With DFT (r2SCAN), we obtain for cubic Gd-Cu-Au compound GdCu4Au (F-43m, cubic) an imaginary dielectric function ε2 (interband only) at 0.5 eV of 123, an imaginary dielectric function ε2 (interband only) at 0.75 eV of 55, an imaginary dielectric function ε2 (interband only) at 1 eV of 24, an imaginary dielectric function ε2 (interband only) at 1.25 eV of 9.9, an imaginary dielectric function ε2 (interband only) at 1.5 eV of 8.0 and an imaginary dielectric function ε2 (interband only) at 2 eV of 18.
With DFT (r2SCAN), we obtain for tetragonal Ba-Au-Ga compound Ba2Au5Ga (I4mm, tetragonal) an imaginary dielectric function ε2 (interband only) at 0.5 eV of 41, an imaginary dielectric function ε2 (interband only) at 0.75 eV of 36, an imaginary dielectric function ε2 (interband only) at 1 eV of 30, an imaginary dielectric function ε2 (interband only) at 1.25 eV of 18, an imaginary dielectric function ε2 (interband only) at 1.5 eV of 14 and an imaginary dielectric function ε2 (interband only) at 2 eV of 14.
Calculations on rhombohedral Sr-Sc-Bi compound SrScBi2 (R-3m, rhombohedral) with r²SCAN+rVV10 yield an imaginary dielectric function ε2 (interband only) at 0.5 eV of 6.1, an imaginary dielectric function ε2 (interband only) at 0.75 eV of 18, an imaginary dielectric function ε2 (interband only) at 1 eV of 17, an imaginary dielectric function ε2 (interband only) at 1.25 eV of 11, an imaginary dielectric function ε2 (interband only) at 1.5 eV of 11 and an imaginary dielectric function ε2 (interband only) at 2 eV of 10.
Calculations on TaZn2Ga4 (I4/mmm) with DFT (r2SCAN) yield an imaginary dielectric function ε2 (interband only) at 0.5 eV of 35, an imaginary dielectric function ε2 (interband only) at 0.75 eV of 35, an imaginary dielectric function ε2 (interband only) at 1 eV of 43, an imaginary dielectric function ε2 (interband only) at 1.25 eV of 21, an imaginary dielectric function ε2 (interband only) at 1.5 eV of 13 and an imaginary dielectric function ε2 (interband only) at 2 eV of 10.
With DFT (r2SCAN), we obtain for tetragonal yttrium cobalt copper carbide (Y2CoCuC) (P4/mmm, tetragonal) an imaginary dielectric function ε2 (interband only) at 3 eV of 11 and an imaginary dielectric function ε2 (interband only) at 5 eV of 6.2.
With DFT (r2SCAN), we obtain for tetragonal lanthanum copper zinc silicide (La2Cu4ZnSi3) (P-4m2, tetragonal) an imaginary dielectric function ε2 (interband only) at 0.5 eV of 72, an imaginary dielectric function ε2 (interband only) at 0.75 eV of 36, an imaginary dielectric function ε2 (interband only) at 1 eV of 25, an imaginary dielectric function ε2 (interband only) at 1.25 eV of 19, an imaginary dielectric function ε2 (interband only) at 1.5 eV of 14 and an imaginary dielectric function ε2 (interband only) at 2 eV of 14.
With r²SCAN+U, we obtain for tetragonal SrCrO3 (P4/mmm) an imaginary dielectric function ε2 (interband only) at 3 eV of 2.9 and an imaginary dielectric function ε2 (interband only) at 5 eV of 3.9.
Calculations on Au4GeBi5 (C2/m) with r²SCAN+rVV10 yield an imaginary dielectric function ε2 (interband only) at 0.5 eV of 129, an imaginary dielectric function ε2 (interband only) at 0.75 eV of 91, an imaginary dielectric function ε2 (interband only) at 1 eV of 58, an imaginary dielectric function ε2 (interband only) at 1.25 eV of 47, an imaginary dielectric function ε2 (interband only) at 1.5 eV of 37 and an imaginary dielectric function ε2 (interband only) at 2 eV of 21.
With DFT (r2SCAN), we obtain for rhombohedral Ba-Pt-Cu compound BaPt2Cu (R3m, rhombohedral) an imaginary dielectric function ε2 (interband only) at 3 eV of 7.3 and an imaginary dielectric function ε2 (interband only) at 5 eV of 5.7.
With DFT (r2SCAN), we obtain for cubic Hf-Co-Pd-Ga compound HfCoPdGa (F-43m, cubic) an imaginary dielectric function ε2 (interband only) at 0.5 eV of 13, an imaginary dielectric function ε2 (interband only) at 0.75 eV of 18, an imaginary dielectric function ε2 (interband only) at 1 eV of 38, an imaginary dielectric function ε2 (interband only) at 1.25 eV of 24, an imaginary dielectric function ε2 (interband only) at 1.5 eV of 22 and an imaginary dielectric function ε2 (interband only) at 2 eV of 14.
Calculations on NiCoPdS4 (Imma) with DFT (r2SCAN) yield an imaginary dielectric function ε2 (interband only) at 0.5 eV of 36, an imaginary dielectric function ε2 (interband only) at 0.75 eV of 26, an imaginary dielectric function ε2 (interband only) at 1 eV of 23, an imaginary dielectric function ε2 (interband only) at 1.25 eV of 23, an imaginary dielectric function ε2 (interband only) at 1.5 eV of 21 and an imaginary dielectric function ε2 (interband only) at 2 eV of 17.
Calculations on tetragonal strontium nickel arsenide (SrNi6As2) (P4/mmm, tetragonal) with DFT (r2SCAN) yield an imaginary dielectric function ε2 (interband only) at 0.5 eV of 75, an imaginary dielectric function ε2 (interband only) at 0.75 eV of 51, an imaginary dielectric function ε2 (interband only) at 1 eV of 35, an imaginary dielectric function ε2 (interband only) at 1.25 eV of 27, an imaginary dielectric function ε2 (interband only) at 1.5 eV of 22 and an imaginary dielectric function ε2 (interband only) at 2 eV of 14.
Calculations on CeCu2Ge2 (I4/mmm) with DFT (r2SCAN) yield an imaginary dielectric function ε2 (interband only) at 3 eV of 13 and an imaginary dielectric function ε2 (interband only) at 5 eV of 10.
Calculations on cubic Cu-Sn compound Cu5Sn (F-43m, cubic) with DFT (r2SCAN) yield an imaginary dielectric function ε2 (interband only) at 3 eV of 10 and an imaginary dielectric function ε2 (interband only) at 5 eV of 6.8.
Calculations on SrNi4B4 (P42/n) with DFT (r2SCAN) yield an imaginary dielectric function ε2 (interband only) at 0.5 eV of 61, an imaginary dielectric function ε2 (interband only) at 0.75 eV of 44, an imaginary dielectric function ε2 (interband only) at 1 eV of 33, an imaginary dielectric function ε2 (interband only) at 1.25 eV of 22, an imaginary dielectric function ε2 (interband only) at 1.5 eV of 17 and an imaginary dielectric function ε2 (interband only) at 2 eV of 15.
Calculations on tetragonal neodymium manganese silicide (NdMn2Si2) (I4/mmm, tetragonal) with DFT (r2SCAN) yield an imaginary dielectric function ε2 (interband only) at 0.5 eV of 19, an imaginary dielectric function ε2 (interband only) at 0.75 eV of 23, an imaginary dielectric function ε2 (interband only) at 1 eV of 19, an imaginary dielectric function ε2 (interband only) at 1.25 eV of 20, an imaginary dielectric function ε2 (interband only) at 1.5 eV of 18 and an imaginary dielectric function ε2 (interband only) at 2 eV of 17.